At the DFT (r2SCAN) level, titanium at a Σ3 (110) twist grain boundary in body-centered cubic molybdenum (substitutional solute on the Mo site, 4.75 atoms nm⁻²) (remark: the solute's site lies off the boundary plane; the solute changed the boundary's structure) shows a shortest Ti-Mo contact of 2.71 Å, a nearest-neighbour Ti–Ti spacing (minimum) of 2.73 Å, a Bader charge on the titanium solute of 1.09 e and a normal expansion relative to the clean grain boundary of 0.00 Å.